Calculated properties

Calculations on Bi$_4$GeS$_7$ in P$\bar{3}$m1, #164 with HSE06+D3 yield an average volume per atom of 23.8 Å³/atom.
With r2SCAN+rVV10, we obtain for SnHgCu$_2$TeSe$_3$ in Cm, #8 a daylight transmittance at a film thickness of 10 nm of 50 %, a −ε′/ε″ (633 nm) of 0.00, a reflectivity at 633 nm of 30 %, a difference in %R between polarizations (λ = 633 nm) of 2 points and a CIELAB a* − b* of -2.5.
With r2SCAN+rVV10, we obtain for Zn$_2$HgTe$_3$ in Cc, #9 a κ$_L$ along the highest-κ direction at room temperature (r2SCAN, BTE) of 1.87 W m-1 K-1.
With r²SCAN, we obtain for MgCdSe2 in Pna21 a net magnetization of 0.00 μ_B/atom.
Calculations on tantalum in R$\bar{3}$m, #166 with r²SCAN yield a K$_0$ of 203 GPa. Experimentally, Ta (Im-3m) has a bulk modulus of 200 GPa (298 K, isothermal).
With r²SCAN, we obtain for the (100) surface of SrPd4Sb2 in P42/mnm a vacuum work function of 2.85 eV.
Calculations on a (010) slab of perovskite strontium cerate with GGA-PBEsol yield an E$_{surf}$ of 0.86 J m-2.
Calculations on AuBiO$_2$ in P2$_1$/m, #11 with r²SCAN yield a K$_0$ of 62 GPa.
With Boltzmann equation in r2SCAN, we obtain for potassium calcium carbonate fluoride in P$\bar{6}$m2, #187 a mean relative spectral width of the phonon modes at room temperature from Boltzmann transport theory at the r²SCAN level of 10.18 %.
Calculations on Zr$_4$Sc$_5$N$_{10}$ in C2/m, #12 with r²SCAN yield a K$_0$ of 216 GPa.
Calculations on PdGd$_2$P$_2$ in P6$_3$/mmc, #194 with r²SCAN yield a ρ$_{calc}$ of 7.60 g/cm^3, a formation energy with respect to competing phases of 5 meV atom⁻¹, a cohesion energy of 5.31 eV atom⁻¹ and an electronic DOS g(E$_F$) of 0.23 per eV per atom.
With r2SCAN, from the optical spectrum, we obtain for InMg$_2$Ca$_3$ in P$\bar{3}$m1, #164 a plasma frequency ω$_p$ of the free electrons of 3.90 eV.
Calculations on the (01-12) surface of CdCN2 in R-3m with r²SCAN yield an IP of 5.01 eV.
Calculations on Hf$_4$SiN$_2$ in Cmcm, #63 with r2SCAN, from the Fermi surface yield a mean plasma energy ħω_p of 2.86 eV.
Calculations on Ga$_4$Ba$_3$O$_9$ in P$\bar{1}$, #2 with Boltzmann equation in r2SCAN yield a fractional contribution of intermode tunnelling to κ$_{ph}$ at room temperature from the phonon Boltzmann equation in r2SCAN of 24.46 %, a max/min LTC anisotropy at room temperature (DFT-r2SCAN + BTE) of 1.25, a worst-direction phonon thermal conductivity k$_{ph}$ at room temperature (Boltzmann transport, r2SCAN) of 1.38 W m-1 K-1, a mean relative spectral width of the phonon modes at room temperature from Boltzmann transport theory at the r²SCAN level of 3.10 % and an orientationally averaged κ$_{lat}$ at room temperature from r2SCAN of 1.51 W m-1 K-1.
With r2SCAN+rVV10, we obtain for In$_4$P$_6$S$_{18}$ in P2$_1$/c, #14 a ρ$_{calc}$ of 3.23 g/cm^3, a formation energy with respect to competing phases of -48 meV atom⁻¹ and a cohesion energy of 3.61 eV atom⁻¹. In experiments on it, the density is 3.24 g/cm³ (low-temperature monoclinic, single crystal).